Calculated properties

amorphous HfO₂ bearing 6.7 fluorine atoms per square nanometer, reaction MoCl5 → MoCl4* + Cl*, cell footprint 1.19 nm²; HSE06-D3(BJ)//r2SCAN+rVV10 (remark: not checked against measurements; one patch of a glass that a learned potential made; the slab has a lower form); reaction energy (from the separated reactants to the adsorbed products, with the surface annealed) -2.50 eV